DFT results

r²SCAN+rVV10 gives K3Ac2NpSe6 (space group C2/m) a magnitude of the Np spin magnetic moment with spin-orbit coupling of 3.62 μB.
r²SCAN+U gives PuLiK2Br6 (space group P21/c) a magnitude of the Pu spin magnetic moment with spin-orbit coupling of 4.64 μB and a total spin moment M_spin with spin–orbit coupling (SOC) of 4.85 μB per formula unit.
r²SCAN+U gives Ag3UCl2F6 (space group C2/m) a magnitude of the U spin magnetic moment with spin-orbit coupling of 0.82 μB and a total spin moment M_spin with spin–orbit coupling (SOC) of 0.94 μB per formula unit.
DFT-r2SCAN gives OsAmBa2O6 (space group Fm-3m) a magnitude of the Am spin magnetic moment with spin-orbit coupling of 4.80 μB, a magnitude of the Os spin magnetic moment with spin-orbit coupling of 1.17 μB and a total spin moment M_spin with spin–orbit coupling (SOC) of 2.93 μB per formula unit.